{"formula": "clean Co(0001)", "case": "surface Co atom (bonded to 9 Co, and to Cl of the adsorbate; level with the adsorbate-free surface's top heavy atom; one of 6 alike) beside reacted Si(nPr)Cl3 (split into C3H7ClSi (on Co) and 2 × Cl (on Co)), coverage = 1.19/nm2", "xc": "PBEsol ΔSCF on r²SCAN+rVV10 geometries", "remark": "its lab check passed, but had no case like this; its calibration, in a metal, may not carry over; other products may be lower; about the mean of a spin-split line", "Co 2p3/2 binding energy (referenced to the Fermi level, calibrated to one measured line) [eV]": 778.13}
{"formula": "adsorbate-free CoSi₂(111) cut to expose an intact Si-Co-Si sandwich layer", "case": "surface Co atom (bonded to 7 Si, and to Cl and Ti of the adsorbate; 0.4 Å below the adsorbate-free surface's top heavy atom) beside reacted TiCl4 (split into Cl3Ti (on Co and Si) and Cl (on Co and Si)), coverage = 0.91/nm2", "xc": "RPBE ΔSCF on r²SCAN+rVV10 geometries", "remark": "its lab check passed, but had no case like this; its calibration, in a metal, may not carry over; other products may be lower", "Co 2p3/2 binding energy (referenced to the Fermi level, calibrated to one measured line) [eV]": 778.48}
{"formula": "bare Rh(111)", "case": "Co atom (in C10H10Co2O4; bonded to 4 C and H, and to 2 Rh of the surface) of reacted dicobalt hexacarbonyl tert-butylacetylene (split into C10H10Co2O4 (on Rh) and 2 × CO (on Rh)), coverage 1.01 per nm²", "xc": "r²SCAN ΔSCF on r²SCAN+rVV10 geometries", "remark": "its lab check passed, but had no case like this; its calibration, in a metal, may not carry over; other products may be lower; less sure for a transition metal in a compound", "Co 2p3/2 binding energy (referenced to the Fermi level, calibrated to one measured line) [eV]": 778.89}
{"formula": "clean Cu(111)", "case": "Co atom (bonded to 7 C, and to Cu of the surface) of intact adsorbed CoCp(CO)2, coverage = 1.14/nm2", "xc": "r²SCAN ΔSCF on r²SCAN+rVV10 geometries", "remark": "its lab check passed, but had no case like this; its calibration, in a metal, may not carry over; less sure for a transition metal in a compound", "Co 2p3/2 binding energy (referenced to the Fermi level, calibrated to one measured line) [eV]": 779.09}
{"formula": "2×1-reconstructed Si(100) slab with both atoms of every dimer singly H-terminated", "case": "Co atom (in C5H5Co; bonded to 5 C, and to 3 Si of the surface) of the adsorbed product of the step Si-H* + CoCp2 → Si-Co(C5H5)* + CpH, coverage = 0.85/nm2", "xc": "HSE06 ΔSCF on r²SCAN+rVV10 geometries", "remark": "its lab check passed, but had no case like this; its calibration, in a metal, may not carry over; the product may have lower forms; about the mean of a spin-split line; less sure for a transition metal in a compound", "E_B(Co 2p3/2) (adsorbate-free surface E_vac = 0, calibrated to one experimental line) [eV]": 783.96}
{"formula": "bare NiAl(110) surface", "case": "Co atom (bonded to 3 C and N, and to Al of the surface) of intact adsorbed Co(CO)3(NO), coverage = 1.08/nm2", "xc": "RPBE ΔSCF on r²SCAN+rVV10 geometries", "remark": "its lab check passed, but had no case like this; its calibration, in a metal, may not carry over; less sure for a transition metal in a compound", "Co 2p3/2 binding energy (referenced to the Fermi level, calibrated to one measured line) [eV]": 779.69}
{"formula": "clean Ir(111)", "case": "Co atom (bonded to 7 C, and to 2 Ir of the surface) of intact adsorbed CoCp(CO)2, coverage = 0.98/nm2", "xc": "RPBE ΔSCF on r²SCAN+rVV10 geometries", "remark": "its lab check passed, but had no case like this; partly dissociated, with a bond stretched by over 18%; its calibration, in a metal, may not carry over; at best metastable, as a reacted form is lower; less sure for a transition metal in a compound", "Co 2p3/2 binding energy (referenced to the Fermi level, calibrated to one measured line) [eV]": 778.87}